DFT results

hybrid DFT (HSE06) gives CsRbHOCl (Cm) a theoretical widest gap near the Fermi level of 4.679 eV and a theoretical gap between filled and empty levels of 4.679 eV.
hybrid DFT (HSE06) gives the (110) surface plane of YSc₄Pd₅ (P4/mmm, #123) (thickness t = 7.0 Å) (remark: doubtful: it includes the strain energy of another functional's geometry) a surface energy of 1.18 J/m2.
DFT (r2SCAN) gives the (010) surface plane of SrCa₅Zn₆ (Cmmm, #65) (thickness t = 7.8 Å) a mean distance to the nearest neighbour of 3.125 Å, a distance between the film's outermost nuclei of 5.262 Å and a shortest distance between two atoms of 3.071 Å.
DFT (r2SCAN) predicts that a Li_Zn center in Ca₂Rh₃Zn (R3̄m, #166) (site fraction 1/4) has a substitution energy of 0.97 eV.